Simulation summary

AuSb₂S₂ in P2₁/m, monoclinic
functional: HSE06 + spin-orbit coupling
undoped Seebeck coefficient (600 K): 4 μV/K

CuAs₃O₈ in C2/m, monoclinic
functional: HSE06 + spin-orbit coupling
undoped Seebeck coefficient (best conducting, 600 K): -751 μV/K
undoped Seebeck coefficient (best conducting, 900 K): -528 μV/K
undoped Seebeck coefficient (second, 600 K): -739 μV/K
undoped Seebeck coefficient (second, 900 K): -508 μV/K
undoped Seebeck coefficient (third, 600 K): -475 μV/K
undoped Seebeck coefficient (third, 900 K): -378 μV/K

BaSrBi₂O₆ in P2₁, monoclinic
functional: r²SCAN + spin-orbit coupling
remark: The undoped crystal's own electrons and holes change the coefficient by 10 μV/K or more up to 10¹⁸ per cm³ at 600 K and up to 10¹⁹ at 900 K, and the second set's often at heavier doping and lower temperature too. Those values, of which some even have their sign reversed, hang on the gap, and on giving electrons and holes the same relaxation time. r2SCAN usually makes a gap too narrow. HSE06 gives these bands a gap of 1.01 eV
undoped Seebeck coefficient (third, 300 K): -885 μV/K

W₂MoS₆ in P3m1, trigonal
functional: HSE06 + spin-orbit coupling
undoped Seebeck coefficient (600 K): -212 μV/K

ScSbSe₃ in R3m, rhombohedral
functional: r²SCAN + spin-orbit coupling
remark: The undoped crystal's own electrons and holes change the coefficient by 10 μV/K or more up to 10¹⁸ per cm³ at 900 K, and the second set's often at heavier doping and lower temperature too. Those values hang on the gap, and on giving electrons and holes the same relaxation time. r2SCAN usually makes a gap too narrow. HSE06 gives these bands a gap of 0.98 eV
undoped Seebeck coefficient (a, 900 K): 27 μV/K

γ-GeSe in P63mc
functional: HSE06 + spin-orbit coupling
undoped Seebeck coefficient (c, 900 K): 30 μV/K

rhombohedral Bi₂Te₃ in R3̄m, rhombohedral
functional: HSE06 + spin-orbit coupling
undoped Seebeck coefficient (600 K): 9 μV/K
undoped Seebeck coefficient (900 K): 7 μV/K

InAl₄Sb₅ in Imm2, orthorhombic
functional: r²SCAN + spin-orbit coupling
undoped Seebeck coefficient (a, 600 K): 68 μV/K

Ba₂SrGa₂As₄ in C2/m, monoclinic
functional: r²SCAN + spin-orbit coupling
remark: The undoped crystal's own electrons and holes change the coefficient by 10 μV/K or more up to 10¹⁸ per cm³ at 300 K, up to 10¹⁹ at 600 K and up to 10²⁰ at 900 K, and the second set's often at heavier doping and lower temperature too. Those values hang on the gap, and on giving electrons and holes the same relaxation time. r2SCAN usually makes a gap too narrow. HSE06 gives these bands a gap of 0.44 eV
undoped Seebeck coefficient (best conducting, 300 K): -375 μV/K
undoped Seebeck coefficient (second, 300 K): 243 μV/K
undoped Seebeck coefficient (second, 600 K): 234 μV/K

BaZrN₂ in P4/nmm, tetragonal
functional: r²SCAN + spin-orbit coupling
undoped Seebeck coefficient (a, 600 K): -506 μV/K
undoped Seebeck coefficient (c, 600 K): 1418 μV/K

Zn₃InAlO₆ in R3m, rhombohedral
functional: r²SCAN + spin-orbit coupling
undoped Seebeck coefficient (a, 900 K): -789 μV/K
undoped Seebeck coefficient (c, 900 K): -1063 μV/K

Ba₂ZnSbP in P2₁/m, monoclinic
functional: r²SCAN + spin-orbit coupling
remark: The undoped crystal's own electrons and holes change the coefficient by 10 μV/K or more up to 10¹⁸ per cm³ at 600 K and up to 10¹⁹ at 900 K, and the second set's often at heavier doping and lower temperature too. Those values hang on the gap, and on giving electrons and holes the same relaxation time. r2SCAN usually makes a gap too narrow. HSE06 gives these bands a gap of 0.92 eV
undoped Seebeck coefficient (300 K): 410 μV/K